Calculated properties

DFT-r2SCAN gives the (0001) surface of TlLa2I2 (R-3m) a work function of 4.05 eV.
DFT-r2SCAN predicts that the (100) surface of Sc6Ag5 (Immm) has a work function of 3.56 eV.
DFT-PBEsol gives the (112) facet of CaIn5Pb2 (P4/mmm) a work function of 3.77 eV.
DFT-r2SCAN gives the (10-13) facet of La2NiP2 (P63/mmc) (non-spin-polarized) a work function of 3.37 eV.
DFT-r2SCAN gives the (100) facet of SrCuO3 (Pm-3m) a work function of 5.82 eV.
DFT-r2SCAN gives the (11-23) surface of HfTi2Nb4Mo (R-3m) a work function of 3.83 eV.
DFT-r2SCAN predicts that the (0001) facet of Nb3Mo2B12 (R-3m) has a work function of 4.10 eV.
DFT-r2SCAN predicts that the (131) facet of TaMo (Cmmm) has a work function of 4.66 eV.
DFT-r2SCAN predicts that the (331) facet of HfTa8MoGa2 (Cccm) has a work function of 3.98 eV.
r²SCAN+rVV10 predicts that the (11-22) facet of ZnIn (P63/mmc) has a work function of 4.11 eV.
DFT-r2SCAN gives the (0001) facet of Co6Ni9Ga (R-3m) a work function of 4.94 eV.
DFT-r2SCAN gives the (10-10) facet of vanadium aluminum carbide MAX phase a work function of 4.31 eV.
DFT-PBEsol gives the (081) facet of Fe2Al2SiB6 (Cmmm) a work function of 4.54 eV.
DFT-r2SCAN predicts that the (10-13) facet of Os2TiAl (P63/mmc) has a work function of 4.63 eV.
DFT-r2SCAN gives the (211) facet of ScMn2Co4Ga (P4/mmm) a work function of 3.69 eV.
DFT-PBEsol gives the (131) facet of CaHf3S6 (C2/m) a work function of 4.02 eV.